r2SCAN gives a Zn atom (bonded to 4 O; 3.55 Å from the defect) at interstitial H (charge -1; as H on metal; nearest metals Zn at 1.7 Å, In at 1.9 Å, Zn at 2.5 Å, In at 2.9 Å and Zn at 3.2 Å) in amorphous In-Ga-Zn oxide (In:Ga:Zn = 1:1:4) (remark: not checked against measurements; a learned potential made the glass; usually not the lowest form at this charge; without the cell's charged background, about 0.2 eV higher per unit of positive charge; with the core hole its sign may differ) a Zn 1s binding energy shift without final-state effects, relative to the Zn average in the defect-free film of 0.59 eV and an initial-state zinc 1s core-electron binding energy minus that of the same atom without the defect of 0.43 eV. r2SCAN predicts that a Zn atom (bonded to 4 O; 3.91 Å from the defect) at an O vacancy holding one H (charge +1; as H on metal; the missing O was bonded to 1 In, 1 Ga and 2 Zn; nearest metals Zn at 1.9 Å, Ga at 1.9 Å, In at 2.2 Å, Zn at 2.4 Å and In at 3.4 Å) in amorphous In-Ga-Zn-O (In:Ga:Zn = 1:1:2) (remark: not checked against measurements; a learned potential made the glass; without the cell's charged background, about 0.2 eV higher per unit of positive charge; with the core hole its sign may differ) has a Zn 1s binding energy shift without final-state effects, relative to the Zn average in the defect-free film of 0.17 eV and an initial-state zinc 1s core-electron binding energy minus that of the same atom without the defect of 0.04 eV. r2SCAN predicts that a Zn atom (bonded to 4 O; 3.30 Å from the defect) at an O vacancy holding two H (charge 0; as two H on metals; the missing O was bonded to 2 In and 1 Ga; nearest metals Ga at 1.8 Å, In at 2.1 Å, In at 2.4 Å, Ga at 3.4 Å and Zn at 3.5 Å) in amorphous In-Ga-Zn-O (In:Ga:Zn = 3:1:2) (remark: not checked against measurements; a learned potential made the glass; with the core hole its sign may differ) has a Zn 1s binding energy shift without final-state effects, relative to the Zn average in the defect-free film of -0.34 eV and an initial-state zinc 1s core-electron binding energy minus that of the same atom without the defect of -0.01 eV. r2SCAN predicts that a Zn atom (bonded to 4 O; 3.20 Å from the defect) at interstitial H (charge +1; as a hydroxyl; nearest metals Zn at 2.5 Å, In at 2.6 Å, Zn at 2.6 Å, Zn at 2.6 Å and Zn at 2.6 Å) in amorphous In-Zn oxide (In:Zn = 1:3) (remark: not checked against measurements; a learned potential made the glass; without the cell's charged background, about 0.2 eV higher per unit of positive charge; with the core hole its sign may differ) has a Zn 1s binding energy shift without final-state effects, relative to the Zn average in the defect-free film of 0.08 eV and an initial-state zinc 1s core-electron binding energy minus that of the same atom without the defect of 0.04 eV. r2SCAN gives a Zn atom (bonded to 5 O; 3.51 Å from the defect) at an O vacancy (charge +2; the missing O was bonded to 1 In, 2 Ga and 1 Zn; nearest metals Ga at 2.3 Å, In at 2.4 Å, Ga at 2.5 Å, Ga at 2.8 Å and Zn at 2.9 Å) in amorphous InGaZnO4 (remark: not checked against measurements; a learned potential made the glass; without the cell's charged background, about 0.2 eV higher per unit of positive charge; with the core hole its sign may differ) a Zn 1s binding energy shift without final-state effects, relative to the Zn average in the defect-free film of 0.61 eV and an initial-state zinc 1s core-electron binding energy minus that of the same atom without the defect of 0.72 eV. r2SCAN predicts that a Zn atom (bonded to 4 O; 3.78 Å from the defect) at an O vacancy (charge 0; the missing O was bonded to 2 In and 2 Zn; nearest metals Zn at 1.7 Å, In at 1.8 Å, In at 2.1 Å, Zn at 2.9 Å and Zn at 3.5 Å) in a-InZnO (In:Zn = 1:2) (remark: not checked against measurements; a learned potential made the glass; it may ionize in a larger cell; with the core hole its sign may differ) has a Zn 1s binding energy shift without final-state effects, relative to the Zn average in the defect-free film of -0.04 eV and an initial-state zinc 1s core-electron binding energy minus that of the same atom without the defect of -0.08 eV. r2SCAN gives a Zn atom (bonded to 4 O; 2.39 Å from the defect) at an O vacancy holding two H (charge +2; as one H on metal and a hydroxyl; the missing O was bonded to 3 Ga; nearest metals Ga at 1.6 Å, Ga at 2.0 Å, Ga at 2.3 Å, Zn at 3.1 Å and Ga at 3.2 Å) in amorphous Ga-Zn oxide (Ga:Zn = 2:1) (remark: not checked against measurements; a learned potential made the glass; without the cell's charged background, about 0.2 eV higher per unit of positive charge; with the core hole its sign may differ) a Zn 1s binding energy shift without final-state effects, relative to the Zn average in the defect-free film of 0.36 eV and an initial-state zinc 1s core-electron binding energy minus that of the same atom without the defect of 0.61 eV. r2SCAN gives a Zn atom (bonded to 4 O; 2.38 Å from the defect) at interstitial H (charge +1; as a hydroxyl; nearest metals Ga at 2.4 Å, Zn at 2.4 Å, Ga at 2.6 Å, In at 2.9 Å and Ga at 3.1 Å) in amorphous In-Ga-Zn-O (In:Ga:Zn = 1:3:6) (remark: not checked against measurements; a learned potential made the glass; without the cell's charged background, about 0.2 eV higher per unit of positive charge; with the core hole its sign may differ) a Zn 1s binding energy shift without final-state effects, relative to the Zn average in the defect-free film of 0.43 eV and an initial-state zinc 1s core-electron binding energy minus that of the same atom without the defect of 0.34 eV. r2SCAN gives a Zn atom (bonded to 5 O; 3.11 Å from the defect) at an O vacancy (charge +2; the missing O was bonded to 2 In and 2 Zn; nearest metals Zn at 2.5 Å, Zn at 2.5 Å, In at 2.5 Å, In at 3.0 Å and Zn at 3.1 Å) in amorphous In-Ga-Zn-O (In:Ga:Zn = 2:1:3) (remark: not checked against measurements; a learned potential made the glass; without the cell's charged background, about 0.2 eV higher per unit of positive charge; with the core hole its sign may differ) a Zn 1s binding energy shift without final-state effects, relative to the Zn average in the defect-free film of -0.10 eV and an initial-state zinc 1s core-electron binding energy minus that of the same atom without the defect of 0.22 eV. r2SCAN gives a Zn atom (bonded to 4 O; 3.23 Å from the defect) at interstitial H (charge -1; as H on metal; nearest metals Zn at 1.6 Å, In at 2.0 Å, Zn at 3.0 Å, Ga at 3.1 Å and Zn at 3.2 Å) in amorphous In-Ga-Zn-O (In:Ga:Zn = 5:1:6) (remark: not checked against measurements; a learned potential made the glass; usually not the lowest form at this charge; without the cell's charged background, about 0.2 eV higher per unit of positive charge; with the core hole its sign may differ) a Zn 1s binding energy shift without final-state effects, relative to the Zn average in the defect-free film of 0.05 eV and an initial-state zinc 1s core-electron binding energy minus that of the same atom without the defect of 0.05 eV. r2SCAN gives a Zn atom (bonded to 4 O; 2.58 Å from the defect) at an O vacancy holding two H (charge +2; as one H on metal and a hydroxyl; the missing O was bonded to 4 In; nearest metals In at 2.0 Å, In at 2.1 Å, In at 2.4 Å, In at 2.6 Å and In at 3.5 Å) in a-InZnO (In:Zn = 1:1) (remark: not checked against measurements; a learned potential made the glass; without the cell's charged background, about 0.2 eV higher per unit of positive charge; with the core hole its sign may differ) a Zn 1s binding energy shift without final-state effects, relative to the Zn average in the defect-free film of -0.34 eV and an initial-state zinc 1s core-electron binding energy minus that of the same atom without the defect of 0.18 eV. r2SCAN predicts that a Zn atom (bonded to 5 O; 3.97 Å from the defect) at an O vacancy holding one H (charge +1; as H on metal; the missing O was bonded to 1 Ga and 2 Zn; nearest metals Ga at 1.9 Å, Zn at 2.0 Å, Zn at 2.3 Å, In at 3.0 Å and Ga at 3.4 Å) in amorphous In-Ga-Zn-O (In:Ga:Zn = 5:1:3) (remark: not checked against measurements; a learned potential made the glass; without the cell's charged background, about 0.2 eV higher per unit of positive charge; with the core hole its sign may differ) has a Zn 1s binding energy shift without final-state effects, relative to the Zn average in the defect-free film of 0.07 eV and an initial-state zinc 1s core-electron binding energy minus that of the same atom without the defect of 0.12 eV. r2SCAN gives a Zn atom (bonded to 4 O; 3.49 Å from the defect) at an O vacancy (charge 0; the missing O was bonded to 1 In, 1 Ga and 1 Zn; nearest metals Zn at 1.5 Å, Ga at 1.7 Å, In at 2.1 Å, Ga at 2.9 Å and Zn at 3.5 Å) in amorphous In-Ga-Zn-O (In:Ga:Zn = 2:1:1) (remark: not checked against measurements; a learned potential made the glass; with the core hole its sign may differ) a Zn 1s binding energy shift without final-state effects, relative to the Zn average in the defect-free film of 0.05 eV and an initial-state zinc 1s core-electron binding energy minus that of the same atom without the defect of -0.03 eV. r2SCAN predicts that a Zn atom (neighbours O at 2.05, 2.11, 2.13, 2.13 and 2.15 Å; nearest metal In at 2.92 Å; 2.95 Å from the defect) at interstitial H (charge +1; as a hydroxyl; nearest metals Zn at 2.7 Å, In at 2.7 Å, In at 2.9 Å, Zn at 3.0 Å and In at 3.2 Å) in a-InZnO (In:Zn = 2:1) (remark: not checked against measurements; a learned potential made the glass; without the cell's charged background, about 0.2 eV higher per unit of positive charge; with the core hole its sign may differ) has a Zn 1s binding energy shift without final-state effects, relative to the Zn average in the defect-free film of 0.01 eV and an initial-state zinc 1s core-electron binding energy minus that of the same atom without the defect of -0.33 eV. r2SCAN predicts that a Zn atom (bonded to 4 O; 2.49 Å from the defect) at interstitial H (charge -1; as a hydroxyl; nearest metals Zn at 2.4 Å, Ga at 2.5 Å, Zn at 2.5 Å, Zn at 2.5 Å and Ga at 3.0 Å) in a-GaZnO (Ga:Zn = 1:2) (remark: not checked against measurements; a learned potential made the glass; metals trap two of the electrons, and in HSE06 such forms are almost never as stable as charge +1; without the cell's charged background, about 0.2 eV higher per unit of positive charge; with the core hole its sign may differ) has a Zn 1s binding energy shift without final-state effects, relative to the Zn average in the defect-free film of -0.09 eV and an initial-state zinc 1s core-electron binding energy minus that of the same atom without the defect of 0.12 eV. r2SCAN gives a Zn atom (bonded to 4 O; 3.58 Å from the defect) at an O vacancy holding one H (charge +1; as H on metal; the missing O was bonded to 3 In and 1 Zn; nearest metals Zn at 1.8 Å, In at 2.2 Å, In at 2.4 Å, In at 2.6 Å and In at 3.2 Å) in amorphous In-Ga-Zn-O (In:Ga:Zn = 2:1:2) (remark: not checked against measurements; a learned potential made the glass; without the cell's charged background, about 0.2 eV higher per unit of positive charge; with the core hole its sign may differ) a Zn 1s binding energy shift without final-state effects, relative to the Zn average in the defect-free film of 0.09 eV and an initial-state zinc 1s core-electron binding energy minus that of the same atom without the defect of 0.04 eV. r2SCAN predicts that a Zn atom (bonded to 5 O; 2.40 Å from the defect) at an O vacancy holding one H (charge -1; as H on metal; the missing O was bonded to 3 Ga; nearest metals Ga at 1.8 Å, Ga at 2.0 Å, Ga at 2.3 Å, In at 2.8 Å and Ga at 2.9 Å) in amorphous In-Ga-Zn-O (In:Ga:Zn = 1:4:1) (remark: not checked against measurements; a learned potential made the glass; metals trap two of the electrons, and in HSE06 such forms are almost never as stable as charge +1; includes a lasting rearrangement of the glass; without the cell's charged background, about 0.2 eV higher per unit of positive charge; with the core hole its sign may differ) has a Zn 1s binding energy shift without final-state effects, relative to the Zn average in the defect-free film of -0.14 eV and an initial-state zinc 1s core-electron binding energy minus that of the same atom without the defect of -0.01 eV. r2SCAN gives a Zn atom (neighbours O at 1.93, 1.94, 2.04 and 2.10 Å; nearest metal Zn at 2.79 Å) in a-InZnO (In:Zn = 1:5) (pristine, quenched model 2) (remark: not checked against measurements; a learned potential made the glass) a Zn 1s binding energy shift without final-state effects, relative to the Zn average in the defect-free film of 0.04 eV. r2SCAN gives a Zn atom (bonded to 3 O; 3.77 Å from the defect) at interstitial H (charge +1; as a hydroxyl; nearest metals Ga at 2.4 Å, In at 2.7 Å, In at 2.7 Å, Ga at 2.9 Å and Ga at 3.1 Å) in amorphous In-Ga-Zn-O (In:Ga:Zn = 4:1:1) (remark: not checked against measurements; a learned potential made the glass; without the cell's charged background, about 0.2 eV higher per unit of positive charge; with the core hole its sign may differ) a Zn 1s binding energy shift without final-state effects, relative to the Zn average in the defect-free film of 0.40 eV and an initial-state zinc 1s core-electron binding energy minus that of the same atom without the defect of 0.15 eV. r2SCAN gives a Zn atom (bonded to 4 O; 3.90 Å from the defect) at interstitial H (charge -1; as a hydroxyl; nearest metals Zn at 2.5 Å, Ga at 2.6 Å, Zn at 2.6 Å, Zn at 2.6 Å and Zn at 2.6 Å) in a-GaZnO (Ga:Zn = 1:1) (remark: not checked against measurements; a learned potential made the glass; it may ionize in a larger cell; metals trap two of the electrons, and in HSE06 such forms are almost never as stable as charge +1; includes a lasting rearrangement of the glass; without the cell's charged background, about 0.2 eV higher per unit of positive charge; with the core hole its sign may differ) a Zn 1s binding energy shift without final-state effects, relative to the Zn average in the defect-free film of -0.19 eV and an initial-state zinc 1s core-electron binding energy minus that of the same atom without the defect of -0.01 eV. r2SCAN gives a Zn atom (bonded to 4 O; 3.19 Å from the defect) at interstitial H (charge -1; as a hydroxyl; nearest metals Zn at 2.3 Å, Zn at 2.5 Å, Zn at 2.7 Å, In at 2.7 Å and In at 2.8 Å) in amorphous In-Ga-Zn oxide (In:Ga:Zn = 4:2:3) (remark: not checked against measurements; a learned potential made the glass; it may ionize in a larger cell; metals trap two of the electrons, and in HSE06 such forms are almost never as stable as charge +1; without the cell's charged background, about 0.2 eV higher per unit of positive charge; with the core hole its sign may differ) a Zn 1s binding energy shift without final-state effects, relative to the Zn average in the defect-free film of -0.11 eV and an initial-state zinc 1s core-electron binding energy minus that of the same atom without the defect of 0.11 eV. r2SCAN gives a Zn atom (bonded to 4 O; 3.98 Å from the defect) at an O vacancy holding one H (charge +1; as H on metal; the missing O was bonded to 2 Ga and 1 Zn; nearest metals Ga at 1.7 Å, Zn at 1.8 Å, Ga at 3.0 Å, Zn at 3.5 Å and Zn at 3.5 Å) in amorphous Ga-Zn oxide (Ga:Zn = 1:5) (remark: not checked against measurements; a learned potential made the glass; includes a lasting rearrangement of the glass; without the cell's charged background, about 0.2 eV higher per unit of positive charge; with the core hole its sign may differ) a Zn 1s binding energy shift without final-state effects, relative to the Zn average in the defect-free film of -0.57 eV and an initial-state zinc 1s core-electron binding energy minus that of the same atom without the defect of -0.34 eV. r2SCAN predicts that a Zn atom (bonded to 4 O and 1 H; to 5 O without the defect; 1.85 Å from the defect) at interstitial H (charge -1; as H on metal; nearest metals Ga at 1.8 Å, Zn at 1.9 Å, In at 2.0 Å, Ga at 3.3 Å and Zn at 3.7 Å) in amorphous In-Ga-Zn-O (In:Ga:Zn = 2:2:1) (remark: not checked against measurements; a learned potential made the glass; usually not the lowest form at this charge; without the cell's charged background, about 0.2 eV higher per unit of positive charge; with the core hole its sign may differ) has a Zn 1s binding energy shift without final-state effects, relative to the Zn average in the defect-free film of 0.65 eV and an initial-state zinc 1s core-electron binding energy minus that of the same atom without the defect of 0.50 eV.